Simulation summary

r2SCAN+rVV10 with PBEsol's Born charges and ε∞ gives rutile TiO2 with 1 In for Ti and 1 interstitial H in 16 formula units (lowest arrangement found, stress-free, space group P1, the ideal rutile cell's axes a ≤ b, single domain at 0 K and fixed strain) (remark: this method missed its lab check; the rutile cell can't hold a distortion that may lower it; the cell is polar, so this may be a frozen ferroelectric's response; undoped rutile TiO2 comes out much too soft) an effective k value along c over ±1 MV/cm of 241, an induced polarization at 1 MV/cm in the stiffer direction along the c axis of 17.80 μC/cm2, a stored energy per unit volume at 1 MV/cm applied along c in the stiffer sense of 7.81 J/cm³, a P(1 MV/cm) − P(0) along c in the softer sense of 24.70 μC/cm2 and a stored energy density W at E = 1 MV/cm (E ∥ c, softer sense) of 10.51 J/cm³.

PBEsol gives ZnO:Be (rock salt, 1 Be_Zn in 16 f.u.) (fully relaxed, space group R3m, pseudocubic a ≤ b ≤ c, single-domain response at constant strain, 0 K) (remark: not checked against measurements; the gap is narrow, which makes responses unsure) an effective k value along c over ±1 MV/cm of 25.9, an induced polarization at 1 MV/cm in the stiffer direction along the c axis of 2.19 μC/cm2, a stored energy per unit volume at 1 MV/cm applied along c in the stiffer sense of 1.09 J/cm³, a P(1 MV/cm) − P(0) along c in the softer sense of 2.22 μC/cm2 and a stored energy density W at E = 1 MV/cm (E ∥ c, softer sense) of 1.12 J/cm³.

PBEsol predicts that rock-salt MgO with 2 Li for Mg and 2 F for O in 16 formula units (lowest arrangement found, stress-free, space group Fmmm, pseudocubic axes a ≤ b ≤ c, single domain at 0 K and fixed strain) (remark: not checked against measurements; r2SCAN+rVV10 misses the rise in permittivity seen in real (Be,Mg)O films) has a large-signal permittivity along a over ±1 MV/cm of 10.4, an induced polarization along the a axis at E = 1 MV/cm of 0.83 μC/cm2 and an energy-storage density W at E = 1 MV/cm (E ∥ a) of 0.42 J/cm³.

LDA predicts that the perovskite polymorph of BaTiO₃ ((001) film clamped to the lattice of LaNiO3, space group P4mm, pseudocubic axes a ≤ b, single domain at 0 K and fixed strain) (remark: the same calculation in r2SCAN+rVV10 missed its lab check; the cell is polar, so this may be a frozen ferroelectric's response) has an effective dielectric constant perpendicular to the film plane over a ±1 MV/cm field range of 17.2, an out-of-plane ΔP at 1 MV/cm of 1.43 μC/cm2 and a dielectric energy storage density under a field of 1 MV/cm perpendicular to the film of 0.72 J/cm³.

r2SCAN+rVV10 with PBEsol's Born charges and ε∞ predicts that a rutile TiO₂/HfO₂ (101) superlattice (1 and 3 cation planes in turn, stress-free, space group Pc, the ideal rutile cell's axes, single domain at 0 K and fixed strain) (remark: this method missed its lab check; the cell is polar, so this may be a frozen ferroelectric's response; undoped rutile TiO2 comes out much too soft) has a cross-plane relative permittivity εr between applied fields of ±1 MV/cm of 33.0, an electric-field-induced polarisation along the stacking direction at 1 MV/cm of 2.84 μC/cm2 and a stored energy density ∫E dP from 0 to 1 MV/cm normal to the layers of 1.42 J/cm³.

LDA predicts that an anatase TiO₂ supercell of 16 formula units with 1 Sc and 1 P substituting for Ti (most stable of the configurations tested, unstressed P1 structure, axes as in ideal anatase with a ≤ b, single-domain constant-strain values at 0 K) (remark: the same calculation in r2SCAN+rVV10 missed its lab check; the cell is polar, so this may be a frozen ferroelectric's response) has an εr along b between E = −1 and +1 MV/cm of 52.2, a ΔPb at 1 MV/cm (stiffer polarity) of 4.51 μC/cm2, a stored energy density U under an electric field of 1 MV/cm in the less polarizable sense along b of 2.22 J/cm³, a b-axis polarization induced by a 1 MV/cm field of the softer polarity of 4.56 μC/cm2 and a stored energy density U under an electric field of 1 MV/cm in the more polarizable sense along b of 2.24 J/cm³.

r2SCAN+rVV10 with PBEsol's Born charges and ε∞ predicts that Al-doped BaTiO₃ perovskite with 1 Al on Ti sites and 1 interstitial hydrogen per 8 f.u. (minimum-energy configuration among those sampled, fully optimized, P1 symmetry, a ≤ b ≤ c in pseudocubic notation, monodomain, clamped-cell response at 0 K) (remark: this method missed its lab check; the cell is polar, so this may be a frozen ferroelectric's response) has a large-signal permittivity along a over ±1 MV/cm of 135, an induced polarization along the a axis at 1 MV/cm for the stiffer field polarity of 11.38 μC/cm2, a volumetric energy density on charging to 1 MV cm⁻¹ in the dielectrically stiffer sense along a of 4.91 J/cm³, a field-induced polarization along a at 1 MV/cm (softer sense) of 12.31 μC/cm2 and an energy storage density (ESD) at 1 MV/cm in the softer of the ±a directions of 4.14 J/cm³.

LDA gives perovskite-phase SrHfO₃ with 1 indium and 1 tantalum co-substituted for hafnium in every 8 formula units (lowest-energy arrangement found, stress-free, space group P1̄, pseudocubic axes with a ≤ b ≤ c, single domain at 0 K, clamped strain) (remark: not checked against measurements) a large-signal permittivity along a over ±1 MV/cm of 31.1, an induced polarization along the a axis at E = 1 MV/cm of 2.66 μC/cm2 and an energy-storage density W at E = 1 MV/cm (E ∥ a) of 1.32 J/cm³.

LDA gives a rutile cell of 16 TiO₂ formula units with 2 Ti replaced with In and 1 O atom removed (lowest in energy of the configurations sampled, zero-stress P1 structure, undistorted rutile axes a ≤ b, monodomain at 0 K with strain held fixed) (remark: the same calculation in r2SCAN+rVV10 missed its lab check; the rutile cell can't hold a distortion that may lower it; undoped rutile TiO2 comes out much too soft) an effective k value along c over ±1 MV/cm of 154, an induced polarization at 1 MV/cm in the stiffer direction along the c axis of 13.24 μC/cm2, a stored energy per unit volume at 1 MV/cm applied along c in the stiffer sense of 6.52 J/cm³, a P(1 MV/cm) − P(0) along c in the softer sense of 13.92 μC/cm2 and a stored energy density W at E = 1 MV/cm (E ∥ c, softer sense) of 6.98 J/cm³.

r2SCAN+rVV10 with PBEsol's Born charges and ε∞ gives rock-salt MgO with 2 Al on Mg sites and 2 N on O sites in a 16-formula-unit supercell (lowest arrangement found, stress-free, space group Fmmm, pseudocubic axes a ≤ b ≤ c, single domain at 0 K and fixed strain) (remark: not checked against measurements; r2SCAN+rVV10 misses the rise in permittivity seen in real (Be,Mg)O films) an effective k value along c over ±1 MV/cm of 12.2, a c-axis induced polarization at E = 1 MV/cm of 0.99 μC/cm2 and a c-axis energy storage density (ESD) at 1 MV/cm of 0.49 J/cm³.

LDA predicts that perovskite SrHfO3 with 1 La for Sr and 1 Li for Sr in 8 formula units (lowest arrangement found, stress-free, space group Pm, pseudocubic axes a ≤ b ≤ c, single domain at 0 K and fixed strain) (remark: not checked against measurements) has a large-signal permittivity along a over ±1 MV/cm of 31.4, an induced polarization along the a axis at 1 MV/cm for the stiffer field polarity of 2.64 μC/cm2, a volumetric energy density on charging to 1 MV cm⁻¹ in the dielectrically stiffer sense along a of 1.31 J/cm³, a field-induced polarization along a at 1 MV/cm (softer sense) of 2.74 μC/cm2 and an energy storage density (ESD) at 1 MV/cm in the softer of the ±a directions of 1.38 J/cm³.